DFT results

* Mn3Si2Te6 in P-31c: r2SCAN total magnetic moment per atom 0.45 Bohr magnetons per atom
* sodium lead lanthanum fluoride NaPbLaF6 in P3: r2SCAN+rVV10 density 6.27 g cm⁻³, decomposition energy ΔEd (compound minus competing phases) -5 meV per atom, E_coh 5.09 eV per atom
* perovskite KCoF3, bands: r2scan: r2SCAN W (frontier d-orbital bandwidth) 3.19 eV, largest transfer integral within the frontier d-band manifold 0.298 eV, spread in frontier d-orbital energies εd 1.76 eV
* Lu2Hf2BS3 in R-3m, without spin polarization: PBE incompressibility 116 GPa
* Rh-Pt-Al compound RhPtAl2 in P4/mmm: r2SCAN atomic volume 13.8 Å^3/atom
* Na-Eu-Au compound NaEuAu2 in Amm2: r2SCAN formation energy from the elements -0.61 eV per atom
* fcc La in Fm-3m: r2SCAN total magnetic moment per atom 0.00 Bohr magnetons per atom
* KBF2(OH)2 in Fdd2: an optimally tuned hybrid calculated VBM–CBM gap 10.64 eV